Q: What does HSE06 on r²SCAN geometries give for the (111) coherent twin boundary in GaAs in F-43m, no. 216 (a rotation twin, under 2% tensile biaxial strain in the plane)?
A: The step in an electron's potential energy across the fault (going towards the cation face) is 0.008 eV.

Q: What does HSE06 on r²SCAN geometries give for the (0001) lamella of four cubic-stacked layers in ZnS in P6_3mc, no. 186 (both faces together)?
A: The step in an electron's potential energy across the fault (going towards the cation face) is -0.057 eV.

Q: What does LDA on r²SCAN geometries give for the (111) intrinsic stacking fault in BAs in F-43m, no. 216 (under 2% tensile biaxial strain in the plane)?
A: The step in an electron's potential energy across the fault (going towards the cation face) is -0.076 eV.

Task: estimate the HSE06 on r²SCAN geometries result for the (111) ESF in CdSe in F-43m, no. 216.
Answer: step in an electron's potential energy across the fault (going towards the cation face) 0.056 eV

Q: What does HSE06 on r²SCAN geometries give for the (111) coherent twin boundary in ZnSe in F-43m, no. 216 (a rotation twin, under 3% compressive strain along the plane's normal, counting the work against that constant stress)?
A: The step in an electron's potential energy across the fault (going towards the cation face) is 0.011 eV.

Q: What does PBEsol on r²SCAN geometries give for the double Shockley-type stacking fault (DSSF) with Zhdanov notation (6,2) on (0001) in SiC in P6_3mc, no. 186 (4H polytype, Zhdanov numbers counted towards the Si face, under 2% compressive biaxial strain in the plane)?
A: The step in an electron's potential energy across the fault (going towards the cation face) is -0.208 eV.

Q: What does PBEsol on r²SCAN geometries give for the (0001) I1 intrinsic stacking fault in ZnO in P6_3mc, no. 186?
A: The step in an electron's potential energy across the fault (going towards the cation face) is -0.071 eV.

Task: estimate the LDA on r²SCAN geometries result for the I2-type BSF on (0001) in InP in P6_3mc, no. 186.
Answer: step in an electron's potential energy across the fault (going towards the cation face) -0.018 eV